SrAg(SeO3)2 in C2/c, monoclinic, calculated at 300 K
functional: r²SCAN
phonon frequency below which 50% of the heat is carried: 42 1/cm
phonon frequency below which 90% of the heat is carried: 125 1/cm

potassium hexahydroxostannate (K2Sn(OH)6) in R-3, rhombohedral, calculated at 300 K
functional: r²SCAN
phonon frequency below which 50% of the heat is carried: 52 1/cm
phonon frequency below which 90% of the heat is carried: 130 1/cm

ordered Mg2Sn0.5Si0.5 in R-3m, rhombohedral, calculated at 600 K
functional: r²SCAN
phonon frequency below which 50% of the heat is carried: 64 1/cm
phonon frequency below which 90% of the heat is carried: 203 1/cm

ordered Cd0.8Zn0.2Te in R3m, rhombohedral, calculated at 300 K
functional: r2SCAN+rVV10
phonon frequency below which 50% of the heat is carried: 25 1/cm
phonon frequency below which 90% of the heat is carried: 60 1/cm

tetradymite-type Bi2Te2Se in R-3m, rhombohedral, calculated at 600 K
functional: r2SCAN+rVV10
phonon frequency below which 50% of the heat is carried: 25 1/cm
phonon frequency below which 90% of the heat is carried: 93 1/cm

AuGeS in Pmn21, at 300 K
functional: r²SCAN
phonon frequency below which 50% of the heat is carried: 42 1/cm
phonon frequency below which 90% of the heat is carried: 129 1/cm

CsNi2F6 in Fd-3m, cubic, calculated at 300 K
functional: r2SCAN+U
phonon frequency below which 50% of the heat is carried: 103 1/cm
phonon frequency below which 90% of the heat is carried: 347 1/cm

ScSbTe3 in Pnma, orthorhombic, calculated at 600 K
functional: r2SCAN+rVV10
phonon frequency below which 50% of the heat is carried: 28 1/cm
phonon frequency below which 90% of the heat is carried: 80 1/cm

Ba2Mn2OSe2F2 in I4/mmm, tetragonal, calculated at 300 K
functional: r²SCAN
phonon frequency below which 50% of the heat is carried: 59 1/cm
phonon frequency below which 90% of the heat is carried: 208 1/cm

Al2SnO4 in Ama2, at 600 K
functional: r²SCAN
phonon frequency below which 50% of the heat is carried: 57 1/cm
phonon frequency below which 90% of the heat is carried: 394 1/cm

TeO3 in Pnna, at 300 K
functional: r²SCAN
phonon frequency below which 50% of the heat is carried: 57 1/cm
phonon frequency below which 90% of the heat is carried: 140 1/cm

langasite-type La3Ga5ZrO14, calculated at 600 K
functional: r²SCAN
phonon frequency below which 50% of the heat is carried: 62 1/cm
phonon frequency below which 90% of the heat is carried: 373 1/cm

K2BiScTe4 in P2/m, monoclinic, calculated at 300 K
functional: r2SCAN+rVV10
phonon frequency below which 50% of the heat is carried: 40 1/cm
phonon frequency below which 90% of the heat is carried: 101 1/cm

BaSrMg2F8 in I-4, tetragonal, calculated at 300 K
functional: r²SCAN
phonon frequency below which 50% of the heat is carried: 44 1/cm
phonon frequency below which 90% of the heat is carried: 176 1/cm

Na4Cd2Si3O10 in C2/c, monoclinic, calculated at 600 K
functional: r²SCAN
phonon frequency below which 50% of the heat is carried: 49 1/cm
phonon frequency below which 90% of the heat is carried: 207 1/cm

magnesium chromate (MgCrO4) in Cmcm, orthorhombic, calculated at 600 K
functional: r²SCAN
phonon frequency below which 50% of the heat is carried: 102 1/cm
phonon frequency below which 90% of the heat is carried: 251 1/cm